Within r2SCAN on HSE06 geometries, interstitial Ru in monoclinic HfO2 (space group P21/c) (charge +3, spin 1/2, about Ci symmetry, nucleus: O with 1 Ru at 1.98 Å and 3 Hf at 2.19 to 2.22 Å, 1.98 Å from the atom with the most spin, mean of 2 alike) (remark: in a test radical the isotropic part was over 25% off the all-electron value) is found to have an isotropic ¹⁷O HFCC of -9.57 MHz and a ¹⁷O anisotropic HFCC A_aniso (A∥ = A_iso + 2A_aniso) of -11.8 MHz.
N on O's site in cubic Y2O3 (space group Ia-3) (charge +2, spin 1/2, about C1 symmetry, nucleus: O with 1 N at 1.38 Å and 3 Y at 2.27 to 2.57 Å, 1.38 Å from the atom with the most spin) was studied in DFT-HSE06, where its isotropic ¹⁷O HFCC equals -24.3 MHz, its ¹⁷O anisotropic HFCC A_aniso (A∥ = A_iso + 2A_aniso) equals -42.0 MHz, its ¹⁷O quadrupolar coupling constant CQ equals -10.9 MHz, its asymmetry of the EFG tensor equals 0.69, its net spin within the atom's Voronoi cell equals 0.234 electrons and its integrated s spin density inside the atomic PAW sphere equals 0.004 electrons.
Within DFT-HSE06, the (C_{O} + H_{i}) complex in quartz (silicon dioxide) (space group P3221) (charge 0, spin 1/2, about C1 symmetry, nucleus: O with 2 Si at 1.61 to 1.62 Å, 2.8 Å from the atom with the most spin) is found to have an isotropic ¹⁷O HFCC of -6.60 MHz, a ¹⁷O anisotropic HFCC A_aniso (A∥ = A_iso + 2A_aniso) of -2.69 MHz, a ¹⁷O quadrupolar coupling constant CQ of -5.06 MHz, an asymmetry of the EFG tensor of 0.24, a net spin within the atom's Voronoi cell of 0.016 electrons and an integrated s spin density inside the atomic PAW sphere of 0.001 electrons.
Within PBEsol on HSE06 geometries, the (Li_{Zn} + N_{O}) complex in InGaZnO4 (indium gallium zinc oxide) (space group P2/m) (Ga and Zn ordered in rows, charge -1, spin 1/2, on the O site with 2 Ga and 2 Zn at a mean 2.03 Å, about Cs symmetry, nucleus: O with 1 Zn at 2.05 Å and 3 In at 2.15 Å, 2.9 Å from the atom with the most spin) is found to have an isotropic ¹⁷O HFCC of -7.24 MHz, a ¹⁷O anisotropic HFCC A_aniso (A∥ = A_iso + 2A_aniso) of -4.60 MHz, a ¹⁷O quadrupolar coupling constant CQ of 0.59 MHz and a net spin within the atom's Voronoi cell of 0.026 electrons.